Simulation summary

Compound & Space group & Case & Method & Remark & Result \\
\hline
amorphous mixed oxide of indium, gallium and zinc in the atomic proportions 2:1:1 & - & O atom (bonded to 2 In and 1 Zn; 3.03 Å from the defect) at an O vacancy holding one H (charge -1; as H on metal; the missing O was bonded to 4 In; nearest metals In at 1.9 Å, In at 2.4 Å, In at 2.7 Å, In at 2.9 Å and In at 3.5 Å) & HSE06 on r²SCAN geometries & such values missed their lab check; a learned potential made the glass; it may ionize in a larger cell; metals trap two of the electrons, and in HSE06 such forms are almost never as stable as charge +1 & NQCC C_Q for ¹⁷O 4.93 MHz \\
gas-phase reaction Ru(tBu-amd)2(CO)2 + H2 → RuH(tBu-amd)(CO)2 + HtBu-amd & - & tBu-amd: N,N'-di-tert-butylacetamidinato & ωB97M-V//PBE0-D3(BJ) & not checked against measurements & ΔH_rxn at 298 K 61.6 kJ/mol; free energy change ΔG for the reaction at 298 K, 1 bar 25 kJ/mol; free energy change ΔG for the reaction at 500 K, 1 bar 0.0 kJ/mol; free energy change ΔG for the reaction at 700 K, 1 bar -24 kJ/mol \\
HCl-induced splitting of AlF2(H2O)-OAl(OH)2(H2O) (Al2O3 model cluster) at its Al–O bond under aqueous conditions & - & pathway with the new ligand coordinating to the metal first, 3 additional explicit waters, preformed etchant complex at 1 mol/L & r²SCAN-D4/SMD//B3LYP-D4 & this method missed its lab check; the change with temperature is unreliable; the metal has fewer neighbors than in many solids, so may react far more easily than its film; the metal may hold too few waters; ωB97M-V's barriers on metals are below measured ones; forms with a further bridge, which can be much lower, were left out & common logarithm of the transition-state theory (TST) rate per bond per second with 1 molar pre-associated etchant at 80 °C 5.6 \\
*CH3CH(CH3)NCCHN → *CH3C(CH3)NCCHN + *H on the Al/Co-terminated CoAl(110) facet & - & - & harmonic transition-state theory on optB88-vdW//rev-vdW-DF2 & the same calculation in rev-vdW-DF2 missed its lab check on barriers & base-10 logarithm of the forward reaction rate constant in s⁻¹ at 200 °C 5.9; base-10 logarithm of the forward reaction rate constant in s⁻¹ at 300 °C 7.1; base-10 logarithm of the forward reaction rate constant in s⁻¹ at 400 °C 7.9; 300 °C reverse rate constant per site at unit coverages, log10(k/s⁻¹) 0.7 \\
InGaZnO4 & P2/m, monoclinic & Se replacing O, ordered-cation cell, O site, neighbours 1 Ga + 3 In, d_avg = 2.15 Å, M = 1 μB (q = +1), M = 0 μB (q = 0), metastable at q = +1 & DD-r²SCAN & one charge is never the lowest (negative U); from an extrapolated curve; such barriers missed their lab check, and real ones can be far lower & classical hole-capture energy barrier from the crossing of the configuration-coordinate curves, initial charge 0 0.14 eV \\
amorphous ternary oxide containing indium and gallium in a mole ratio of 1 to 1 & - & In atom (bonded to 6 O at 2.08 to 2.23 Å), sample 1, generated by quenching, no defect introduced & r2SCAN meta-GGA & such values missed their lab check, which had only other elements; a learned potential made the glass & ¹¹⁵In quadrupolar coupling constant C_Q -109 MHz; electric-field-gradient (EFG) asymmetry η 0.12 \\
a-SiO2 surface with OH coverage of 4.1 nm⁻² & - & etch step (*O)SiF3 + MeOH(g) → *OH + SiF3(OCH3)(g) (MeOH breaking the last Si-O back bond; once the site has reacted with 2 HF), initial d(Si-F) = 1.56, 1.57, 1.57 Å and d(Si-O) = 1.60 Å at the reacting Si, 1.60 Å bond broken, cell area 1.45 nm² & RPBE//r²SCAN+rVV10 & not checked against measurements; one patch of a glass that a learned potential made; one site of one small amorphous model; the surface is metastable, as it has a lower form & adsorption energy ΔE_ads of the unreacted species (more negative = more strongly bound) -0.01 eV; relative energy of the separated products (separated reactants = 0) 0.02 eV; net energy change from separated reactants to separated products at the best site located -0.12 eV; reaction energy from separated reactants to adsorbed products -0.08 eV \\
clean Mo(110) surface & - & reaction Mo(NtBu)2(NMe2)2 → Mo(NtBu)2(NMe2)* + NMe2* (Mo(NtBu)2(NMe2)2 = bis(tert-butylimido)bis(dimethylamido)molybdenum) at a full inhibitor layer of 3-hexyne (bound by hexyne → C6H9* + ½ H2; 3.3 per nm²), less one molecule per cell,, cell footprint 1.54 nm², gas pressure set to 10 Pa & transition-state theory on rev-vdW-DF2//r²SCAN+rVV10 & not checked against measurements; a product has no bond to the surface, and might desorb; from a constrained structure, not a true saddle; with estimated vibrations & log10 of the backward rate constant (s⁻¹) at 250 °C -8.6 \\
Si3N4(0001) (β phase) covered by NH2 at 6.0 per nm² and NH at 6.0 per nm² & - & etch step (*N)2SiF2 + NH3(g) → (*N)SiF2(NH2) + *NH (NH3 breaking the Si-N back bond; once the site has reacted with 1 HF; the site also has a dative bond to *NH2), cell area 1.50 nm² & rev-vdW-DF2//r²SCAN+rVV10 & not checked against measurements; other bonds change too & ΔE_rxn (separated reactants → product) -0.53 eV; best-site reaction energy, ΔEr, with the separated reactants as the zero of energy -0.59 eV \\
bare Si(100) in the p(2×2) buckled-dimer reconstruction & - & C atom (in C4H10AlO; bonded to H, O and 2 C) of reacted AlMe2(OiPr) (split into C4H10AlO (on Si) and CH3 (on Si)), at a coverage of 0.85/nm² & HSE06 ΔSCF on r²SCAN+rVV10 geometries & not checked against measurements; other products may be lower; less sure, as electrons probably drifted into a level that the hole pulls down & shift in carbon 1s binding energy from that of carbon bonded to H, O and 2 C in an isolated AlMe2(OiPr) molecule 0.38 eV \\
AlN & P63mc & recoiling Al atom, wurtzite structure, bonded to 4 N, 192-atom cell at 0 K, kicked about 3° off the line of one of its bonds, away from that neighbour, 67° from pointing at a bonded neighbour, 72° from the c axis, on a line that passes 1.3 Å from the Al atom 4.2 Å ahead, one trajectory after a recoil of 29.7 eV & HSE06 on r²SCAN geometries & not checked against measurements & stored energy of the relaxed damage 11.48 eV \\
electron-impact ion-pair formation from gas-phase MoHF5 giving MoF5⁺ and H⁻ & - & - & r²SCAN-D4//ωB97X-D3(BJ) & not checked against measurements & thermodynamic threshold (T = 0 K) 10.39 eV \\
one Re atom on free-standing monolayer h-BN with a single B vacancy & - & where it lands & r²SCAN+rVV10 & this method missed its lab check & distance from the sheet's mid-plane 1.17 Å \\
ferroelectric o-phase (Pca21) Hf0.5Zr0.5O2 (001) layer between two grounded W (110) contacts & - & 8 cation planes thick, ordered alloy, bcc W strained to fit the film, abrupt single-domain model, polarization counted from cubic fluorite, with 1/2 O added and 1/2 H added for each outermost cation at its top interface, polarized away from the top interface & TASK on r²SCAN+rVV10 geometries & the same calculation in HSE06 missed its lab check & electron Schottky barrier height with polarization pointing away from the interface 2.05 eV; electron injection barrier at the electrode to which the polarization points 2.25 eV; Schottky barrier for holes ΦBp (P away from the contact) 3.29 eV; φBp at the interface where P points from the film into the electrode 3.09 eV \\
CCHCHCCCH2CC on the (211) surface of iridium & - & - & rev-vdW-DF2 & - & q_ads (Bader) -0.88 e; work function change upon adsorption at one adsorbate per 1.09 nm² -0.85 eV; highest harmonic wavenumber of the adsorbate 3096 cm⁻¹ \\
Ba-doped tetragonal (P42/nmc) Hf0.5Zr0.5O2 with Ba on 3.12% of cation sites and compensating vacancies on 1.56% of O sites & - & Zr16Hf15BaO63 SQS supercell, one configuration, matched to the polar phase's (111) plane at +1% biaxial strain, own lowest-energy orientation & DFT-LDA & not checked against measurements; the tetragonal cell is distorted, and is tetragonal only on average & smallest pseudocubic lattice constant 5.079 Å; median of the three pseudocubic lattice parameters 5.086 Å; length of the longest pseudocubic cell edge 5.114 Å \\
Y/F co-doped HfO2 (antipolar o-phase, Pbca, 12.5% Y on cation sites, 6.25% F on anion sites) & - & fully relaxed Hf28Y4O60F4 supercell, one special quasi-random structure & r²SCAN+rVV10 & - & volume per cation 33.79 Å³ \\
Si–H bond-breaking reaction of Si(GeH3)(OH)2–H, a cluster model for SiGe, with HF2⁻(aq) & - & 3 extra explicit H2O, [etchant] = 1 M, associative pathway & r²SCAN-D4/SMD//B3LYP-D4 & this method missed its lab check & Gibbs free energy barrier at 25 °C (largest rise from the reactants or any preceding minimum) 43.6 kJ/mol; base-10 logarithm of the per-bond Eyring rate in s⁻¹ at 25 °C and an etchant concentration of 1 mol L⁻¹ 5.2 \\
CH3NC(CH3)O on the (10-11) surface of ruthenium & - & - & r²SCAN+rVV10//rev-vdW-DF2 & the same calculation in rev-vdW-DF2 missed its lab check & formation energy relative to CH4(g), NH3(g), H2O(g) and H2(g) 1.62 eV \\
polar orthorhombic (Pca21) HfO2 with Y on 6.25% of the cation sites, compensating vacancies on 1.56% of the O sites and uncompensated vacancies on 3.12% of the O sites & - & stress-free, one quasi-random Hf30Y2O61 cell, uniform polarization reversal through the tetragonal structure & r2SCAN meta-GGA & not checked against measurements; an electronic state is unsure & ferroelectric switching barrier 76.2 meV per formula unit; energy offset of the reversed-polarization state from the starting state, without dopant migration 28.0 meV per formula unit \\
gaseous NbF4⁻ & - & singlet, anion of: niobium tetrafluoride & PBE0-D3(BJ)//ωB97X-D3(BJ) & - & triplet energy relative to the singlet (without ZPE) 0.20 eV \\
the reaction CNH* → NH* + C* on Si-terminated Mo5Si3(110) & - & - & harmonic transition-state theory on optB88-vdW//rev-vdW-DF2 & the same calculation in rev-vdW-DF2 missed its lab check on barriers & base-10 logarithm of the forward reaction rate constant in s⁻¹ at 200 °C -2.2; base-10 logarithm of the forward reaction rate constant in s⁻¹ at 300 °C 0.4; base-10 logarithm of the forward reaction rate constant in s⁻¹ at 400 °C 2.2; 300 °C reverse rate constant per site at unit coverages, log10(k/s⁻¹) -4.0 \\
cubic rocksalt (B1) ZnO with 4.17% strontium substitution on the cation sublattice & - & fully relaxed Zn46Sr2O48 supercell, one special quasi-random structure & r²SCAN+rVV10 & not checked against measurements & a lattice parameter 4.296 Å \\
wurtzite-type AlN with zinc substituted on 25% and germanium on 25% of the cation sites & - & unstressed single-domain crystal, disorder represented by a single Al24Zn12Ge12N48 quasirandom cell & r²SCAN+rVV10 & this method missed its lab check & piezoelectric coefficient d33 3.4 pm/V; piezoelectric coefficient d31 -1.6 pm/V; piezoelectric coefficient d15 -3.3 pm/V; effective piezoelectric coefficient d33,f of a clamped film along c 2.52 pm/V \\
single Mo impurity in porous organosilicate glass (SiCOH) with methyl groups numbering two-thirds of the Si atoms & - & charge state 0, averaged over the lowest-energy site in each cell & r2SCAN meta-GGA & this method missed its lab check; the glass is a bond-switching model & distance from Mo to its nearest neighbor 1.72 Å \\
O-deficient site (V_O) with 2 H added, close to the a-Al2O3/a-InGaZn4O7 interface & - & a-Al2O3 side of interface 2, d = 0.4 Å & HSE06 hybrid DFT & one site in one model; a nearby site is lower; a lower state of another sort isn't counted; includes a wider rearrangement of the stack; an unsure charge correction; a lower structure may be missing; the passivant doesn't stay bonded at the defect; not checked against measurements & ΔE of the passivation reaction with H2 molecules as reference, EF = midgap of a-InGaZn4O7 (ΔE < 0 exothermic) -2.91 eV \\
the gas-phase dissociation SiMe3(CH2Ph) → SiMe2(CH2Ph) + CH3 & - & - & r²SCAN-D4//ωB97X-D3(BJ) & not checked against measurements & bond strength (BDE, 0 K) 3.60 eV \\
the reaction CH3NH2* → CH3* + NH2* on Al-terminated Al3Ta(110) & - & - & RPBE//rev-vdW-DF2 & - & forward barrier Ea,fwd, referenced to the adsorbed reactant 1.79 eV; energy of the activated complex relative to the reactant in the gas phase 1.18 eV \\
cubic rocksalt (B1) AlN with 50% lutetium substitution on the cation sublattice & - & fully relaxed Al24Lu24N48 supercell, one special quasi-random structure & r²SCAN+rVV10 & - & Bader charge of Al (average) 2.49 e; Bader charge of Lu (average) 1.94 e; Bader charge of N (average) -2.22 e \\
the aqueous conversion of [CoCl6]³⁻ (octahedral, singlet) to [CoCl6]³⁻ (octahedral, quintet) & - & - & PBE0-D3(BJ)/SMD//B3LYP-D4 with no outer waters & not checked against measurements; a closed shell was kept, though an open one is lower & standard Gibbs energy change at 25 °C -38.2 kJ/mol \\
slab model of the monoclinic ZrO2 (001) surface (P21/c, free-standing, 6 cation layers) & - & 1 O per face in a 27 Å² surface unit cell, each replaced with 2 F & one-shot HSE06 on r²SCAN+rVV10 orbitals and geometries & not checked against measurements; the k-mesh can miss a band edge & bulk-referenced electron affinity (average of the two surfaces) 3.13 eV \\
slab model of the monoclinic ZrO2 (-111) surface (P21/c, free-standing, 6 cation layers) & - & bare slab, 2 Gd_Zr + 1 V_O per 44 Å² cell, Gd in the middle layers & r²SCAN on r²SCAN+rVV10 geometries & not checked against measurements & solution energy relative to bixbyite Gd2O3 and monoclinic ZrO2 0.696 eV per Gd; doping-induced change in vacuum-level offset (absolute value) 0.45 eV \\